| Formula | Symmetry | Case | Functional | Remark | Result |
|---|---|---|---|---|---|
| amorphous Al2O3 with 7.2 OH per nm² | - | reaction Mo(cht)(CO)3 → Mo(cht)(CO)2* + CO (Mo(cht)(CO)3 = tricarbonyl(cycloheptatriene)molybdenum) at a full inhibitor layer of ethanol (bound by EtOH + OH* → C2H5O* + H2O; 5.4 per nm²), less one molecule per cell,, 1.11 nm² cell | optB88-vdW//r²SCAN+rVV10 | not checked against measurements; a spectator ligand has slipped on or left its metal; one patch of a glass that a learned potential made; the slab has a lower form | ΔE, separated reactants → adsorbed products 1.42 eV |
| electron-induced dipolar dissociation of gaseous InFCl₂ into Cl⁻ and InFCl⁺ | - | - | B2GP-PLYP-D3(BJ)//ωB97X-D3(BJ) | not checked against measurements | reaction threshold energy from thermochemistry at 0 K 8.60 eV |
| reaction Ru(acac)* + H* → Ru* + Hacac* on Ru(0001) | - | Hacac: acetylacetone (enol), acac: acetylacetonate | RPBE//rev-vdW-DF2 | this method puts whole depositions too far uphill | energy change of the surface reaction, each species adsorbed on its own 1.18 eV |
| amorphous indium gallium zinc oxide with an atomic ratio of In:Ga:Zn = 3:1:2 | - | O atom (bonded to 1 In and 2 Ga; 2.87 Å from the defect) at an O vacancy holding two H (charge 0; as two H on metals; the missing O was bonded to 2 In, 1 Ga and 1 Zn; nearest metals In at 2.1 Å, In at 2.1 Å, Ga at 2.3 Å, Zn at 2.8 Å and Ga at 3.3 Å) | DFT (r2SCAN) | such values missed their lab check; a learned potential made the glass; includes a lasting rearrangement of the glass | ¹⁷O C_Q 4.59 MHz; asymmetry parameter of the nuclear quadrupole interaction 0.46 |
| N_O near the a-Al₂O₃/a-InGaZn₄O₇ interface | - | depth in a-InGaZn₄O₇ = 6.4 Å, relative to interface 1 | hybrid DFT (HSE06) | one site in one model; includes a wider rearrangement of the stack; this method missed its lab check | thermodynamic transition level ε(+3/+2) relative to the valence band maximum of amorphous InGaZn₄O₇ 1.21 eV |
| NH₂/NH-terminated β-Si₃N₄(0001) with 6.0 NH₂ nm⁻² and 6.0 NH nm⁻² | - | Si atom (in F2Si; bonded to 2 F, and to N and Si of the surface) of reacted SiF2 (turned into F2H2NSi (with NH2 from the slab, on Si)), surface concentration Γ = 0.67 nm⁻² | PBEsol ΔSCF on r²SCAN+rVV10 geometries | its lab check passed, but had no case like this; other products may be lower | Si 2p3/2 core ionization energy (relative to the vacuum level of the surface with no adsorbate, calibrated using one experimental peak) 105.83 eV; XPS chemical shift of Si 2p3/2 from the substrate component 1.28 eV |
| hydrogenated amorphous silicon nitride (SiN:H) with 20% H (modelled as Si44N62H26) | - | reaction Si-N + CH3OH → Si-OCH3 + H-N of one molecule with one Si-N bond, at one 1.76 Å bond picked as typical, with the attacked Si bonded to 4 N, and the leaving N to 1 H and 2 Si at angles of 103° and 121° to the bond | PBE0-D3(BJ) on r²SCAN+rVV10 geometries | barely checked against measurements; the glass is a bond-switching model; probably about 0.2 eV too low, to judge by coupled cluster on molecules; the attacked bond doesn't fully break | transition-state energy relative to the gas-phase molecule and pristine glass 2.49 eV |
| the Mo-terminated A15 Mo3Si(001) / 4 atomic planes of hcp Ru(0001) / Mo-terminated A15 Mo3Si(001) junction | - | listed from the bottom up, matched at 4:15:4 surface cells, strained by up to 1.4%, each crystal's close-packed rows turned from the last one's by 14° then 14° | PBEsol + Landauer transport | the same calculation in r2SCAN missed its lab check on sharp joins of pure metals; an idealized interface | Sharvin-corrected specific resistance 2.33 fΩ m²; mean probability of electron backscattering at the interface 65.0 %; specific Landauer conductance (per unit area) 0.2782 ×10¹⁵ S/m² |
| (101)-oriented alpha-cristobalite SiO₂ with 4.9 Q3 Si-OH surface sites per nm² | - | band of the antisymmetric Si-Cl stretch of Cl bonded to Si (mixed with the skeletal bend at Si bonded to three Cl and O; 2 modes per cell) at the reacting site after the step Hf-O-H* + SiCl4 → Hf-O-SiCl3* + HCl (earlier: HfCl4 binds at O-H and loses Cl as HCl, then H2O replaces the grafted group's Cl with OH, releasing HCl (three times)), cell covering 1.6 square nanometres | r²SCAN+rVV10 | the product may have lower forms | ⟨d⟩ of the stretching bonds 2.032 Å; Cartesian interatomic force constant along the bond 15.2 eV/Å²; proportion of the band due to the named motion 64 % |
| gas-phase reaction Si(iPr)F3 → SiHF3 + propene | - | - | r²SCAN-D4//PBE0-D3(BJ) | not checked against measurements | enthalpy of activation, ΔH‡, at T = 298 K for one step 328.1 kJ mol⁻¹ |
| wurtzite GaN | P63mc | Sr on Ga's site, net spin 2 μB at charge +1 and 1 μB at charge 0 | HISS | such barriers missed their lab check, and real ones can be far lower | Marcus-theory energy barrier to electron capture, initial charge +1 2.47 eV; ΔEb for hole capture, q = 0 (classical, from potential energy curves along the configuration coordinate) 0.00 eV; Marcus-theory energy barrier to hole capture, initial charge 0 0.00 eV |
| amorphous indium gallium zinc oxide with an atomic ratio of In:Ga:Zn = 5:1:3 | - | 8 Ga atoms, no defects, quench #1 | DFT (r2SCAN) | not checked against measurements; a learned potential made the glass | initial-state Ga 1s XPS shift (std. dev. over atoms) 0.25 eV; initial-state min(EB) − ⟨EB⟩ for Ga 1s -0.42 eV; max. initial-state Ga 1s BE shift (vs. the mean of these Ga atoms) 0.37 eV |
| Al3 Ru2 | I4/mmm | Cl bound to the Ru vacancy | RPBE on rescaled r²SCAN geometries | not checked against measurements | log10 of the vacancy-to-host-atom ratio at which half of the chlorine is trapped at 100 °C -38.0; log10 of the vacancy-to-host-atom ratio at which half of the chlorine is trapped at 400 °C -21.3; log10 of the vacancy-to-host-atom ratio at which half of the chlorine is trapped at 800 °C -13.6 |
| B4 Rh1 Y1 | Pbam | r2SCAN cell and atomic positions, with b > a > c | PBEsol + Boltzmann transport with a constant mean free path | the same calculation in r2SCAN missed its lab check; the mean Hall coefficient's sign depends on the scattering that is assumed | ordinary RH at 295 K (H ∥ a, low-field limit, negative if electron-like) -1.99 ×10⁻¹⁰ m³/C; ordinary Hall coefficient R0 at 295 K in a weak field parallel to b (negative for electron-like carriers) 3.83 ×10⁻¹⁰ m³/C; RH (ordinary, B → 0, B ∥ c, T = 295 K, negative if electron-like) -4.82 ×10⁻¹⁰ m³/C; orientationally averaged weak-field ordinary Hall coefficient at 295 K -0.992 ×10⁻¹⁰ m³/C |
| the aqueous cleavage of the Si-Si bond of Si(OH)F2-SiH3 (a cluster model of silicon) by HF | - | 3 further explicit waters, etchant at 1 mol/L, an alternative to the lowest path found, associative path | DLPNO-CCSD(T)/CBS//B3LYP-D4 plus ωB97M-V/SMD solvation | this method missed its lab check | maximum Gibbs energy rise from the reactants or any minimum to a later transition state at 25 °C 108.2 kJ mol⁻¹ |
| wurtzite GaN with 16.7% Ca and 16.7% Hf on the cation sublattice | - | (0001) monodomain film, in-plane biaxial strain 0%, a single quasi-random Ga₃₂Ca₈Hf₈N₄₈ configuration | r²SCAN+rVV10 | not checked against measurements | second-order elastic constant C11 248 GPa; second-order elastic constant C12 126 GPa; second-order elastic constant C13 113 GPa; second-order elastic constant C33 222 GPa; second-order elastic constant C44 66 GPa |